Simulation summary

Formula  Symmetry  System  Method  Remark  Result
amorphous Ga-Zn oxide (Ga:Zn = 2:1)  -  O atom (bonded to 2 Ga and 1 Zn; 3.61 Å from the defect) at an O vacancy (charge 0; the missing O was bonded to 2 Ga and 1 Zn; nearest metals Ga at 1.4 Å, Ga at 1.7 Å, Zn at 2.3 Å, Ga at 3.1 Å and Ga at 3.1 Å)  LAK on r2SCAN geometries  such values missed their lab check; a learned potential made the glass  ¹⁷O quadrupole coupling C_Q (eQV_zz/h) 5.19 MHz
single adatom of Zn at a step of type A (square microfacet) on Cu(111)  -  -  transition-state theory on RPBE with r2SCAN+rVV10's prefactor  the same calculation in r2SCAN+rVV10 missed its lab check on barriers; the prefactor is assumed, and may be tenfold off  exchange-mediated step-descent rate per path, 25 °C 700000 s⁻¹; exchange-mediated step-descent rate per path, 100 °C 1.3e+07 s⁻¹; exchange-mediated step-descent rate per path, 250 °C 3.8e+08 s⁻¹; exchange-mediated step-descent rate per path, 400 °C 2.4e+09 s⁻¹
aqueous reaction of HF with SiF<sub>3</sub>–NHSiH<sub>3</sub> (a molecular model of silicon nitride) to cleave the Si–N linkage  -  2 further explicit waters, etchant at 1 mol/L, associative path  PBE0-D3(BJ)/SMD//B3LYP-D4  this method missed its lab check  Gibbs free energy change from the separated reactants to the product complex at 25 °C -53.7 kJ/mol
wurtzite AlN  P63mc  Si on Al's site next to Zn on Al's site, charge +1, spin 1/2, about C1 symmetry, nucleus: N with 3 Al at 1.90 to 1.91 Å and 1 Zn at 2.22 Å, with the most spin  r2SCAN on HSE06 geometries  in a test radical the isotropic part was over 25% off the all-electron value  a<sub>iso</sub>(¹⁴N) 32.6 MHz; ¹⁴N dipolar HFCC A<sub>dip</sub> (A∥ = A<sub>iso</sub> + 2A_dip) 26.2 MHz
loss of one H atom from adsorbed HCOOH to the Ru(0001) surface, leaving COOH* and H*, at a CH<sub>2</sub>CHCHCH<sub>2</sub> precoverage of 2.0 per nm²  -  1.02 nm² cell  harmonic transition-state theory on RPBE//rev-vdW-DF2  -  200 °C forward rate constant, log10(k/s⁻¹) 7.1; 300 °C forward rate constant, log10(k/s⁻¹) 8.0; 400 °C forward rate constant, log10(k/s⁻¹) 8.7; log10(k<sub>rev</sub>/s⁻¹) at 300 °C, per site at unit coverages 1.1
zinc-blende ZnS(110) at one H<sub>2</sub>S per top Zn, of which 1/3 have split into SH and H  -  N atom (in NH4, which has no bond to the surface; bonded to 4 H; donating 3 H bonds to S) of reacted NH3 (turned into NH4 (with H from the slab, with no bond to the surface)), coverage 0.82 per nm²  HSE06 ΔSCF on r2SCAN+rVV10 geometries  not checked against measurements; the surface is metastable, as it has a lower form; other products may be lower  N 1s binding energy shift relative to N bonded to 3 H in gas-phase NH<sub>3</sub> 1.69 eV
BCl<sub>2</sub>OH + H<sub>2</sub>O → BCl(OH)<sub>2</sub> + HCl (gas-phase protonolysis)  -  -  PBE0-D3(BJ)//ωB97X-D3(BJ)  -  reaction enthalpy ΔH<sub>r</sub> (298 K) -47.8 kJ/mol
YSi  Cmcm  antisite disorder, long-range order parameter 0.75, where 1 is ordered and 0 random, atoms at rest, averaged over directions  PBEsol + Kubo-Greenwood  not checked against measurements; the lattice partly rebuilt itself on relaxing; a cell changed shape, which a film might not allow  residual electrical resistivity 218 micro-ohm cm